Computed values

formula; system; functional; remark; shortest nonbonded distance from adsorbate C to surface S [Å]
Mo(CO)6 adsorbed on a free monolayer of MoS2, with one top S in 16 missing; coverage 0.72 per nm², intact; r2SCAN+rVV10; at best metastable, as a reacted form is lower in r2SCAN+rVV10; 3.52